Computed values

Al2S5SeZn3 in R3 / MACE-MPA-0 (machine-learned potential) / G_H 25.65 GPa / E_VRH 65.70 GPa / C11 81.45 GPa / C12 34.44 GPa / C13 28.01 GPa / C33 106.9 GPa
CGe2Sn3 in I-4m2 / SevenNet-0 (machine-learned potential) (remark: doubtful: it relaxed to a cell whose proportions differ from the given one's by over 8%) / G_H 11.15 GPa / E_VRH 31.49 GPa / C11 69.05 GPa / C12 50.14 GPa / C13 55.42 GPa / C33 87.34 GPa
AgAsCsK in Ama2 / SevenNet-0 (machine-learned potential) / G_H 6.95 GPa / E_VRH 17.93 GPa / maximum phonon frequency at Γ (simulation cell) 208.7 1/cm / formation energy referenced to the Cmcm phases of Cs2AgAs and K2AgAs 15.86 meV per atom / polycrystalline Poisson's ratio ν (Hill average) 0.290 / polycrystalline longitudinal sound velocity 2.377 km/s
Ag2HgS2SeSnTe in Cm / MACE-MPA-0+D3(BJ) (machine-learned potential) / G_H 7.07 GPa / E_VRH 19.94 GPa / maximum phonon frequency at Γ (simulation cell) 292.7 1/cm / formation energy referenced to the Fmm2 phases of Ag2HgSnS2Se2 and Ag2HgSnS2Te2 -1.072 meV per atom / polycrystalline Poisson's ratio ν (Hill average) 0.410 / polycrystalline longitudinal sound velocity 2.751 km/s
Cl6Cs2Si in Fm-3m / GGA-PBEsol / G_H 6.47 GPa / E_VRH 16.51 GPa / C11 18.77 GPa / C12 8.93 GPa / C44 7.78 GPa
AuCNb2 in P6_3/mmc / PET-OMat-S (machine-learned potential) / G_H 66.80 GPa / E_VRH 177.8 GPa / C11 262.4 GPa / C12 107.9 GPa / C13 143.4 GPa / C33 265.5 GPa
Cs4H4SSe2Te in Cm / GGA-PBEsol / G_H 3.59 GPa / E_VRH 9.54 GPa / maximum phonon frequency at Γ (simulation cell) 2517 1/cm / polycrystalline Poisson's ratio ν (Hill average) 0.328 / polycrystalline longitudinal sound velocity 1.980 km/s / polycrystalline transverse sound velocity 1.001 km/s
As4In6PSb in P3m1 / GGA-PBEsol / G_H 24.55 GPa / E_VRH 63.97 GPa / C11 88.29 GPa / C12 41.17 GPa / C13 30.30 GPa / C33 106.7 GPa